We ran LDA on ZrGaSe(1 0 0) [No. 129] (thickness t = 7.3 Å) (remark: doubtful) and found that its density of states within about 0.2 eV of the Fermi level is 0.532 states/eV per atom.

We ran r²SCAN on Zr6CO2(10-10) [No. 162] (thickness t = 14.6 Å) and found that its density of states within about 0.2 eV of the Fermi level is 0.744 states/eV per atom.

When Sc6Sn2Si [No. 189] is calculated with HSE, the density of states within about 0.2 eV of the Fermi level is 0.714 states/eV per atom.

When Rb2MnCu2Te4(0 0 1) [No. 12] (thickness t = 9.6 Å) is calculated with r²SCAN, the density of states within about 0.2 eV of the Fermi level is 0.450 states/eV per atom, the spin polarisation near the Fermi level is 39.58 % and the largest spin moment on one atom is 4.134 μB.

When CaZn2AlSi(1 0 0) [No. 119] (thickness t = 6.0 Å) is calculated with rev-vdW-DF2, the density of states within about 0.2 eV of the Fermi level is 0.457 states/eV per atom.

When Fe(0001) [No. 166] (thickness t = 19.3 Å) is calculated with r²SCAN, the density of states within about 0.2 eV of the Fermi level is 1.308 states/eV per atom.

When Mg2FeGa3(10-10) [No. 194] (thickness t = 13.5 Å) is calculated with r²SCAN, the density of states within about 0.2 eV of the Fermi level is 0.352 states/eV per atom and the largest spin moment on one atom is 2.678 μB.

When CaAu2Al(11-20) [No. 166] (thickness t = 6.7 Å) is calculated with HSEsol (remark: doubtful), the density of states within about 0.2 eV of the Fermi level is 0.329 states/eV per atom.

When BaCu2Si(0 1 0) [No. 59] (thickness t = 13.1 Å) is calculated with r2SCAN+SOC, the density of states within about 0.2 eV of the Fermi level is 0.326 states/eV per atom.

We ran r²SCAN on Ni3Sn2(10-11) [No. 166] (thickness t = 4.4 Å) and found that its density of states within about 0.2 eV of the Fermi level is 1.039 states/eV per atom.

We ran GGA-PBEsol on TiRhCoSn [No. 216] (remark: not the ground state) and found that its density of states within about 0.2 eV of the Fermi level is 0.749 states/eV per atom, its mean Fermi velocity is 1.733 10⁵ m/s, its spin polarisation near the Fermi level is -17.19 %, its shear modulus (Hill average) is 44.27 GPa, its Young's modulus (Hill average) is 123.1 GPa and its elastic constant C11 is 206.2 GPa.

When WCuAl(0001) [No. 151] (thickness t = 6.4 Å) is calculated with r²SCAN, the density of states within about 0.2 eV of the Fermi level is 0.652 states/eV per atom.

When MgYAu2Zn2(11-20) [No. 164] (thickness t = 4.4 Å) is calculated with r²SCAN, the density of states within about 0.2 eV of the Fermi level is 0.663 states/eV per atom.

When CoPd4Al5(1 0 1) [No. 123] (thickness t = 8.7 Å) is calculated with HSE12s, the density of states within about 0.2 eV of the Fermi level is 0.346 states/eV per atom, the spin polarisation near the Fermi level is -4.23 % and the largest spin moment on one atom is 1.693 μB.

When La3Al3Si(0 1 0) [No. 44] (thickness t = 6.6 Å) is calculated with LDA, the density of states within about 0.2 eV of the Fermi level is 0.962 states/eV per atom.

When Sc4IrCu2Al(10-10) [No. 166] (thickness t = 6.6 Å) is calculated with r²SCAN, the density of states within about 0.2 eV of the Fermi level is 0.664 states/eV per atom.